elementary step N2O* → N2* + O* on Mo(110) precovered with 2.3 cyclopentadienyl groups per nm², simulation cell of 1.75 nm² in the surface plane; harmonic transition-state theory on rev-vdW-DF2 (remark: this method missed its lab check on clean surfaces' barriers); log10 of the backward rate constant in s⁻¹ (300 °C, per site at unit coverages): -13.0; log10 of the reaction probability per collision from the gas (300 °C, if the layer doesn't block it): 0.0